{"formula": "gaseous YCl", "case": "name: yttrium monochloride", "xc": "ωB97X-D3(BJ)", "Y-Cl internuclear distance [angstrom]": 2.383}
{"formula": "β-Si3N4(0001) surface with NH2 and NH densities of 6.0 and 6.0 per nm², after 5.3 HCl per nm² were adsorbed", "case": "reaction HCl(g) → HCl(surface, split or whole), periodic surface cell, 1.50 nm² in area", "xc": "rev-vdW-DF2//r2SCAN+rVV10", "remark": "not checked against measurements", "cumulative average reaction energy up to this coverage, starting from zero [eV]": -1.04, "average reaction energy from 4.0 per nm² to this coverage [eV]": -1.08}
{"formula": "the gas-phase dissociative electron attachment e⁻ + TiF4(SMe2) → TiF3(SMe2) + F⁻", "xc": "PBE0-D3(BJ)//ωB97X-D3(BJ)", "remark": "not checked against measurements", "minimum energy thermochemically required for the reaction at 0 K [eV]": 2.08}
{"formula": "AlHF2···Al(CH3)2F product complex formed by gas-phase ligand exchange between AlF3 and AlH(CH3)2", "case": "spin multiplicity 1", "xc": "ωB97X-D3(BJ)", "r(Al–F) for the bond made in the reaction [angstrom]": 1.86, "Al-F Mayer bond order (bond formed by the reaction)": 0.52}
{"formula": "Zn and W co-doped wurtzite GaN (12.5% and 4.17% of cation sites, respectively)", "case": "zero stress, single Ga40Zn6W2N48 SQS, monodomain state", "xc": "LDA", "remark": "not checked against measurements", "stiffness tensor element c11 [GPa]": 333, "stiffness tensor element c12 [GPa]": 135, "stiffness tensor element c13 [GPa]": 102, "stiffness tensor element c33 [GPa]": 352, "stiffness tensor element c44 [GPa]": 84}
{"formula": "Langmuir–Hinshelwood step CH* + O* → C* + OH* on Ru(0001)", "xc": "rev-vdW-DF2", "length of the breaking C-H bond in the transition state [angstrom]": 1.44, "TS H···O distance (bond formation) [angstrom]": 1.31, "magnitude of the imaginary vibrational wavenumber at the saddle point, slab kept rigid [cm-1]": 1694, "net charge on the adsorbate at the saddle point (Bader partitioning) [e]": -1.23, "ZPE correction to Ea,fwd [eV]": -0.14}
{"formula": "free pair of neutral iron and osmium atoms", "case": "unrestricted formalism, lowest electronic state obtained", "xc": "scalar-relativistic CCSD(T)", "remark": "less sure, as one determinant describes the pair poorly; unlike r2SCAN's", "Nα − Nβ at R = 1.6 Å": 2}
{"formula": "substitutional F at the O site in amorphous HfO2 between two Pt(111) electrodes", "case": "interface #1, 2.7 Å from the electrode's outermost atomic layer, first shell of 2 Hf and 1 Pt, 9.9×10¹³/cm²", "xc": "PBEsol", "remark": "one site in one model; not checked against measurements", "defect formation energy at the electrode Fermi level, referenced to F2 and O2 molecules [eV]": -0.70}
{"formula": "monoclinic hafnium oxide", "sg": "#14", "case": "point defect Ir_i, charge +3, atom: O with 1 Ir at 2.05 Å and 3 Hf at 2.13 to 2.22 Å, 2.0 Å from the defect", "xc": "r2SCAN", "ground-state partial charge on oxygen from Bader analysis [e]": -1.19, "defect-induced change in the Bader charge on oxygen [e]": 0.10}
{"formula": "amorphous multicomponent oxide with In, Ga and Zn cations in a mole ratio of 4:2:3", "case": "Zn atom (bonded to 5 O; 3.91 Å from the defect) at an O vacancy holding one H (charge -1; as H on metal; the missing O was bonded to 3 In; nearest metals In at 1.7 Å, In at 2.1 Å, In at 2.3 Å, Ga at 3.0 Å and Zn at 3.1 Å)", "xc": "r2SCAN", "remark": "such values missed their lab check; a learned potential made the glass; it may ionize in a larger cell; metals trap two of the electrons, and in HSE06 such forms are almost never as stable as charge +1", "⁶⁷Zn quadrupole coupling constant (C_Q) [MHz]": -15.8, "asymmetry parameter of the nuclear quadrupole interaction": 0.20}
{"formula": "amorphous multicomponent oxide with In, Ga and Zn cations in a mole ratio of 1:1:4", "case": "O atom (neighbours Ga at 1.87 Å (which has 4 O), Zn at 2.02 Å (4 O), Zn at 2.08 Å (4 O), Zn at 2.31 Å (4 O); 2.75 Å from the defect) at an O vacancy holding one H (charge +1; as H on metal; the missing O was bonded to 2 Ga and 1 Zn; nearest metals Zn at 1.9 Å, Ga at 1.9 Å, Ga at 1.9 Å, Ga at 3.2 Å and Ga at 3.4 Å)", "xc": "HSE06 ΔSCF on r2SCAN geometries", "remark": "not checked against measurements; a learned potential made the glass; without the cell's charged background, about 0.2 eV higher per unit of positive charge", "ΔEB(O 1s) with respect to the pristine-film O average [eV]": 0.27}
{"formula": "free-standing β-Ga2O3 (001) slab (C2/m phase) with 3 cation layers", "case": "Miller indices referred to a 12.2 × 3.0 × 5.8 Å cell, clean surface", "xc": "r2SCAN+rVV10", "remark": "not checked against measurements; it may have no barrier to the lower form; only metastable", "γ_surf (mean of both faces) [J/m2]": 1.91, "energy relative to the bulk β (C2/m) phase [meV per cation]": 739.4, "ΔE above the lowest-energy configuration found for the same film [meV per cation]": 97, "absolute value of the vacuum-level discontinuity across the film [eV]": 0.10}